When In$_{3}$AlP$_{4}$ (#121) (temperature: 900, bands: hse06, carriers: holes, doping: 19) is calculated with perturbation theory (r2SCAN), the high-frequency dielectric constant ε$_{∞}$ used in the AMSET calculation is 8.9.
When orthorhombic lanthanum orthotantalate is calculated with perturbation theory (r2SCAN), the high-frequency dielectric constant ε$_{∞}$ used in the AMSET calculation is 4.7.
We ran perturbation theory (r2SCAN) on Cu$_{2}$HgSiS$_{4}$ (#121) (temperature: 600, bands: hse06, carriers: holes, doping: 19) and found that its high-frequency dielectric constant ε$_{∞}$ used in the AMSET calculation is 8.3.
We ran perturbation theory (r2SCAN) on Y2TeSe2 (Immm) and found that its high-frequency dielectric constant ε$_{∞}$ used in the AMSET calculation is 6.8.
We ran perturbation theory (r2SCAN) on Bi$_{2}$ScSe$_{4}$Cl (#12) and found that its high-frequency dielectric constant ε$_{∞}$ used in the AMSET calculation is 9.5.
We ran perturbation theory (r2SCAN) on Sr$_{3}$TaAs$_{3}$O (#62) and found that its high-frequency dielectric constant ε$_{∞}$ used in the AMSET calculation is 6.7.
When Re$_{2}$SeS$_{3}$ (#2) is calculated with perturbation theory (r2SCAN), the high-frequency dielectric constant ε$_{∞}$ used in the AMSET calculation is 11.3.
When Cu$_{2}$GaAlTe$_{2}$S$_{2}$ (#5) is calculated with perturbation theory (r2SCAN), the high-frequency dielectric constant ε$_{∞}$ used in the AMSET calculation is 8.5.
We ran perturbation theory (r2SCAN) on Li$_{2}$CuSb (#216) and found that its high-frequency dielectric constant ε$_{∞}$ used in the AMSET calculation is 14.6.
When tetradymite-type Bi$_{2}$Te$_{2}$Se (temperature: 600, bands: hse06, carriers: electrons, doping: 19) is calculated with perturbation theory (r2SCAN), the high-frequency dielectric constant ε$_{∞}$ used in the AMSET calculation is 19.8.
When stannite CuZn2GaSe4 (I-42m) is calculated with perturbation theory (r2SCAN), the high-frequency dielectric constant ε$_{∞}$ used in the AMSET calculation is 7.6.
When Mg$_{3}$Hg$_{2}$Se$_{5}$ (#119) is calculated with perturbation theory (r2SCAN), the high-frequency dielectric constant ε$_{∞}$ used in the AMSET calculation is 6.3.
We ran perturbation theory (r2SCAN) on PbZrO$_{4}$ (#88) and found that its high-frequency dielectric constant ε$_{∞}$ used in the AMSET calculation is 6.0.
We ran perturbation theory (r2SCAN) on Zn3BeS4 (I-42m) (temperature: 600, bands: hse06, carriers: electrons, doping: 19) and found that its high-frequency dielectric constant ε$_{∞}$ used in the AMSET calculation is 5.3.